Calculated properties

We ran DFT (PBEsol) on a neutral P-on-Fe antisite in skutterudite EuFe4P12 (34-atom cell) and found that its mean outward shift of the defect site's first shell of neighbours is 0.156 Å and its largest shift of a host atom is 0.163 Å.